Simulation summary

Task: estimate the RPBE ΔSCF on r2SCAN+rVV10 geometries result for a B atom (in BCl2; bonded to 2 Cl, and to O of the surface) of reacted BCl3 (split into BCl2 (on Mo and O) and Cl (on Mo)) on Mo(110), with half a layer of O in threefold hollows (2×1) (coverage 0.89 per nm²) (remark: not checked against measurements; other products may be lower).
Answer: core-level B 1s binding-energy shift (relative to B bonded to 3 Cl in gaseous BCl3, after adding the adsorbate-free surface's work function) -3.03 eV

Q: What does ωB97M-V//ωB97X-D3(BJ) give for the gas-phase dissociative electron attachment e⁻ + CoOF2 → CoF2⁻ + O (remark: not checked against measurements; unsure, as CCSD(T) disagrees)?
A: The thermochemical threshold energy at 0 K is -0.53 eV.

Q: What does HISS give for a substitutional C atom adjacent to a substitutional Zn atom in Si-I (net spin moment: 1 μB for charge -1, 0 μB for charge -2)?
A: The mass-weighted displacement ΔQ between the charge states (-1/-2) is 1.65 amu^½ Å and the largest displacement of an atom between the charge states (-1/-2) is 0.13 Å.

Q: What does r²SCAN give for substitutional Er on the Al site in wurtzite AlN (P6₃mc, #186) (uncharged)?
A: The on-site force constant of Er (softest direction) is 21.5 eV/Å², the on-site force constant of Er (intermediate direction) is 26.5 eV/Å² and the on-site force constant of Er (stiffest direction) is 26.5 eV/Å².

Q: What does HSE06 ΔSCF on r2SCAN+rVV10 geometries give for a C atom (in C2H6ClSi; bonded to 3 H and Si; one of 2 alike) of reacted SiMe3Cl (split into C2H6ClSi (on Ga and N) and CH3 (on Ga)) on bare GaN(10-10) surface (at a coverage of 1.01/nm²) (remark: its lab check passed, but had no case like this; other products may be lower)?
A: The core-level C 1s binding energy (from the vacuum level of the adsorbate-free surface, calibrated to one measured line) is 289.36 eV.

Task: estimate the DD-PBE0 on HSE06 geometries result for interstitial Ta in β-Si3N4 (P63/m) (charge +3, spin 1, about S6 symmetry).
Answer: net spin on all the N atoms 0.30 electrons, net spin on all the Si atoms 0.15 electrons and net spin on all the Ta atoms 1.55 electrons

Task: estimate the r²SCAN result for Zr migration by the interstitial mechanism in HfO2 (Pca21) (path: the lowest for long-range travel along one line, charge +4) (remark: depends on the cell's size; a rival form or path lies close; it may have changed its form; not checked against measurements).
Answer: migration barrier at +2% biaxial strain in the (001) plane 2.909 eV

Q: What does PBEsol on HSE06 geometries give for substitutional W on the In site adjacent to a Ga monovacancy in monoclinic InGaZnO₄ (P2/m, #10) (Ga and Zn ordered in rows, charge +1, spin 1/2, on the In site with 6 O at a mean 2.19 Å, about C1 symmetry, nucleus: Zn with 4 O at 1.95 to 2.00 Å, 1.96 Å from the atom with the most spin) (remark: not fully relaxed; the isotropic part lacks core polarization)?
A: The isotropic ⁶⁷Zn hyperfine coupling a is -15.7 MHz and the axial ⁶⁷Zn hyperfine coupling b (A∥ = a + 2b) is -2.60 MHz.

Task: estimate the optB88-vdW//PBE0-D3(BJ) result for the gas-phase reaction Ta((CH3)3CN)(N(CH3)2)3 → Ta(CH3C(CH3)N)(N(CH3)2)3 + CH3 (remark: not checked against measurements).
Answer: reaction enthalpy at 298 K 279.8 kJ/mol

Q: What does PBEsol ΔSCF on HSE06 geometries give for an O atom (bonded to 2 Si at 1.59 to 1.67 Å with an angle of 139°; 3.5 Å from the defect's centre; 0.8 Å into the amorphous SiO2 from the Si/SiO2 interface at the channel's lower face) at a Si dangling bond (backed by three Si) (charge -1; 0.4 Å into the Si from the Si/SiO2 interface at the channel's lower face) in a stack of Hf0.5Zr0.5O2/SiO2 on Si(001) (remark: atoms' shifts narrowly missed their lab check; one small model of the interface)?
A: The core-level O 1s binding-energy shift (relative to the mean line inside the amorphous SiO2 on the channel's upper face without the defect) is -1.13 eV, the initial-state part of the O 1s shift (relative to the mean line inside the amorphous SiO2 on the channel's upper face without the defect) is -0.46 eV and the final-state (screening) part of the O 1s shift (relative to the mean line inside the amorphous SiO2 on the channel's upper face without the defect) is -0.67 eV.

Task: estimate the ωB97M-V//PBE0-D3(BJ) result for the gas-phase reaction TaMe3 → TaMe2 + Me (remark: spin-contaminated; a ground state's spin is unsure).
Answer: bond dissociation enthalpy at 298 K 308.8 kJ/mol, Gibbs energy of reaction at 298 K and 1 bar 268 kJ/mol, Gibbs energy of reaction at 500 K and 1 bar 239 kJ/mol and Gibbs energy of reaction at 700 K and 1 bar 210 kJ/mol

Q: What does LAK on r2SCAN geometries give for a Ga atom (bonded to 4 O; 3.72 Å from the defect) at an O vacancy holding one H (charge +1; as H on metal; the missing O was bonded to 3 Ga; nearest metals Ga at 1.7 Å, Ga at 1.9 Å, Ga at 2.1 Å, Ga at 3.3 Å and Ga at 3.4 Å) in Ga₂O₃ with an amorphous structure (remark: such values missed their lab check; a learned potential made the glass)?
A: The quadrupole coupling C_Q of ⁷¹Ga is 30.4 MHz.

Q: What does DD-r2SCAN give for substitutional As on the O site in α-quartz SiO₂ (net spin moment: 1 μB for charge 0, 0 μB for charge -1) (remark: a lower state was found; such values missed their lab check)?
A: The vertical emission energy if radiative (electron capture at charge 0) is 2.64 eV, the vertical photoionization energy (electron release from charge -1) is 4.62 eV, the vertical emission energy if radiative (hole capture at charge -1) is 5.96 eV and the vertical photoionization energy (hole release from charge 0) is 7.94 eV.

Q: What does HSE06 on r2SCAN geometries give for ZnO (P63mc) at a doping level of 1.2×10²¹ cm⁻³ (2.78% substitution of O by F) (periodically doped with neutral impurities, r2SCAN cell parameters from before doping, excluding SOC) (remark: this method missed its lab check)?
A: The optical effective mass along c (undoped host with as many electrons in rigid bands) is 0.435 m_e and the optical effective mass perpendicular to c (undoped host with as many electrons in rigid bands) is 0.453 m_e.

Q: What does r²SCAN give for an SnS-type monolayer of SnS (at -4% biaxial strain, relaxed from a polar start) (remark: not checked against measurements)?
A: The lattice constant along the armchair axis is 4.305 Å, the lattice constant along the zigzag axis is 3.789 Å, the thickness between its outer atomic planes is 3.08 Å, the polar displacement of the metals along the armchair axis is 0.394 Å, the in-plane 2D polarization is 354 pC/m and the effective charge of a metal atom over its polar displacement is 4.6 e.

Q: What does ωB97M-V//ωB97X-D3(BJ) give for gaseous RuOBr (name: bromooxoruthenium) (remark: a ground state's spin is unsure)?
A: The change in the anion's energy on relaxing from the neutral's geometry is -0.40 eV.

Task: estimate the HSE06 on r2SCAN geometries result for an O atom (bonded to 3 In and 1 Zn; 2.93 Å from the defect) at an O vacancy (charge 0; the missing O was bonded to 3 In; nearest metals In at 1.4 Å, In at 2.1 Å, In at 2.4 Å, In at 3.3 Å and In at 3.3 Å) in amorphous In-Zn oxide (In:Zn = 2:1) (remark: such values missed their lab check; a learned potential made the glass).
Answer: quadrupole coupling C_Q of ¹⁷O -2.57 MHz

Q: What does r2SCAN+rVV10 give for the polar Pca2₁ phase of Hf₀.₅Zr₀.₅O₂ with 3.12 cat.% Al and F on 1.56% of anion sites (relaxed lattice parameters and positions (zero stress), one Zr₁₆Hf₁₅AlO₆₃F SQS, no configurational averaging)?
A: The volume per cation site is 33.44 Å³ and the mean polar displacement of the anions from their fluorite sites is 0.270 Å.

Task: estimate the HSE06 on r2SCAN geometries result for an extra Ir atom in fluorosilicate glass (SiOF) with 7% F (charge -1, Fermi level at mid-gap, mean over cells' lowest sites) (remark: not checked against measurements; the glass is a bond-switching model).
Answer: solution energy (against a free Ir atom) -0.11 eV

Q: What does r2SCAN+rVV10 give for an O vacancy near the interface of HfO2/SiO2 on Si(001) (model 2) (0.8 Å into the amorphous SiO2 from interface 1, the upper (001) face of Si against SiO2, total charge 0, reaction: Si-Si + H2O → Si-OH + H-Si) (remark: one path at one site in one model; not checked against measurements)?
A: The forward barrier is 1.07 eV, the reverse barrier is 2.77 eV and the reaction energy (final less initial state) is -1.70 eV.

Q: What does r²SCAN give for substitutional Cl on the O site adjacent to an O monovacancy in bixbyite Y₂O₃ (at the energy minimum of the migration path) (remark: a rival form or path lies close; not checked against measurements)?
A: The lowest principal value of the elastic dipole (positive if it expands the crystal) (charge +3, Fermi level at the valence band top) is 6.2 eV, the middle principal value of the elastic dipole (positive if it expands the crystal) (charge +3, Fermi level at the valence band top) is 15.2 eV and the highest principal value of the elastic dipole (positive if it expands the crystal) (charge +3, Fermi level at the valence band top) is 17.6 eV.

Q: What does r2SCAN + transition-state theory with a kT/h prefactor give for regular O site near the interface between amorphous InGaZnO₄ and amorphous SiO₂ on top of it, model 2 (4.4 Å into the amorphous InGaZnO4 from interface 2, total charge +1, reaction: O-H → H on another O, sought towards the channel's middle) (remark: one path at one site in one model; not checked against measurements)?
A: The log10 of the zero-point-corrected forward rate per second (at 125 °C) is 2.6 and the log10 of the zero-point-corrected forward rate per second (at 400 °C) is 7.0.

Task: estimate the rev-vdW-DF2//r2SCAN+rVV10 result for Mo(CO)6 adsorbed on a full inhibitor layer of 1-octanethiol (bound by OctSH + OH* → C8H17S* + H2O; 4.5 per nm²), less one molecule per cell, on amorphous Al2O3 with 7.2 OH per nm² (1.11 nm² cell) (remark: not checked against measurements; one patch of a glass that a learned potential made; the slab has a lower form).
Answer: molecular adsorption energy (negative if bound) -0.39 eV

Task: estimate the DD-PBE0 on HSE06 geometries result for substitutional Ge on the Si site in orthorhombic Si₂N₂O (Cmc2₁, #36) (charge -1, spin 1/2, about C1 symmetry, nucleus: Si with 1 O at 1.61 Å and 3 N at 1.73 to 1.75 Å, 2.99 Å from the atom with the most spin) (remark: this charge is never the stable one).
Answer: net spin on the atom (in its Voronoi cell) 0.004 electrons

Task: estimate the r2SCAN + Boltzmann transport result for L12 CuAu₃ (remark: this method missed its lab check).
Answer: electron mean free path at 295 K, as ρλ over the phonon-limited resistivity 20.8 nm and current-weighted electron mean free path at 295 K 22.9 nm

Task: estimate the HSE06-D3(BJ)//r2SCAN+rVV10 result for the etch step *TiF2 + HF(g) → *TiF2-F + H (on 1 F) (HF splitting its H-F bond) on fluorinated anatase TiO2(101), with 5.2 terminal F and 5.2 bridging F per nm² (1.16 nm² slab model).
Answer: calculated gap of the thin slab with its surface states (before the step) 4.07 eV, highest occupied level of the slab (before the step, relative to vacuum) -10.55 eV, lowest unoccupied level of the slab (before the step, relative to vacuum) -6.48 eV and calculated gap of the thin slab with its surface states (at the transition state) 4.07 eV

Task: estimate the optB86b-vdW on r2SCAN geometries result for Si on Ru's site in RuAl (Pm-3m) (rich limits set by the pure elements or spontaneous vacancies, ignoring other compounds) (remark: not checked against measurements).
Answer: solution energy (Ru-rich, Si from bulk Si) 0.71 eV and solution energy (Al-rich, Si from bulk Si) -0.54 eV

Q: What does r2SCAN on r2SCAN+rVV10 geometries give for an isolated slab with 6 metal-atom layers built from bulk ferroelectric Pca21 Hf₀.₅Zr₀.₅O₂ in the (010) orientation (polar c axis, alternating Hf and Zr planes, under +3% biaxial strain, clean surfaces) (remark: not checked against measurements)?
A: The surface energy (mean of both faces, relative to the equally strained crystal) is 1.81 J/m², the energy relative to the bulk monoclinic (P21/c) phase without strain is 641.5 meV per cation, the energy of the equally strained crystal that it was cut from relative to the bulk monoclinic (P21/c) phase without strain is 110.7 meV per cation and the magnitude of the difference between its faces' vacuum levels is 0.00 eV.

Q: What does GGA-PBEsol give for 4-atom Mo nucleus on a substrate-free MoS₂ monolayer with one S vacancy for every 16 top S sites (unreacted adsorbed state) (remark: the same calculation in r2SCAN+rVV10 missed its lab check; rests on an intact structure that is metastable against reacting with the surface; the flat form isn't level)?
A: The energy of the heaped or upright form less the flat-lying form is -0.17 eV.

Task: estimate the r²SCAN result for an interstitial O₂ in amorphous InGaZnO_x (In:Ga:Zn = 10:1:1) (in the configuration beside a void that for defect charge 0 is triplet-state O₂, one oxygen atom having a 2.32 Å bond to zinc and the other no bond to a metal) (remark: a learned potential made the glass; not checked against measurements, and a related check on crystals missed; one site in one model).
Answer: transition level below conduction band (0/-1) 0.19 eV

Q: What does ωB97M-V/SMD//B3LYP-D4 with no outer waters give for the aqueous conversion of [Cu(C2H2N3)(H2O)5]⁺ (octahedral, doublet, ligand bound by 1 ring N) to [Cu(C2H2N3)(H2O)4]⁺ (square pyramidal, doublet, ligand bound by 1 ring N) (balanced by liquid water; ligand, in any protonation state: 1,2,4-triazole) (remark: not checked against measurements)?
A: The standard Gibbs energy change at 25 °C is 1.8 kJ/mol.

Q: What does RPBE//rev-vdW-DF2 give for CHCC* → CH* + C2* on Si-terminated CoSi₂(111) with 16.1 preadsorbed Si atoms/nm² (lateral cell area: 1.12 nm²) (remark: not checked against measurements; the products may have a lower form, or attract)?
A: The reaction energy (each species adsorbed separately) is 1.81 eV.